Calculated properties

According to HSE06, Ir at an interstitial site (Ir(i)) in α-quartz silica (charge +1, spin 1, about C2 symmetry, nucleus: Si with 4 O at 1.59 to 1.67 Å, 2.87 Å from the atom with the most spin, mean of 2 alike) has a net spin within the atom's Voronoi cell of 0.000 electrons and a net p-electron spin within the atom's projector augmented-wave sphere of -0.001 electrons. At the RPBE//rev-vdW-DF2 level, cyclopentadienyl adsorbates on platinum (111) (1.69 nm² surface supercell) (remark: not checked against measurements) shows an integral formation energy per adsorbate at 0.6 nm⁻², CH4(g)/H2(g) references of 5.86 eV, an integral formation energy per adsorbate at 1.2 nm⁻², CH4(g)/H2(g) references of 5.97 eV, an integral formation energy per adsorbate at 1.8 nm⁻², CH4(g)/H2(g) references of 6.13 eV, an integral formation energy per adsorbate at 2.4 nm⁻², CH4(g)/H2(g) references of 6.27 eV, an integral formation energy per adsorbate at 3.0 nm⁻², CH4(g)/H2(g) references of 6.72 eV and an integral formation energy per adsorbate at 4.1 nm⁻², CH4(g)/H2(g) references of 7.28 eV.